First-principles data

Compound  Symmetry  System  expt.  Theory  Calculated largest gap near E<sub>F</sub> [eV]  Calculated HOMO-LUMO energy gap ΔE<sub>HL</sub> [eV]
ordered Mg<sub>0.5</sub>Zn<sub>0.5</sub>O  No. 156  N atom occupying an O lattice site (next to 1 Mg and 3 Zn), under +2.4% of biaxial strain in the (0001) plane, 16.7% N  Mg0.5Zn0.5O (alloy): band gap = 4.5 eV (film)  PBE  1.210  0.000
ordered Sn<sub>0.75</sub>Ge<sub>0.25</sub>O<sub>2</sub>  No. 71  -  -  PBEsol  0.969  0.969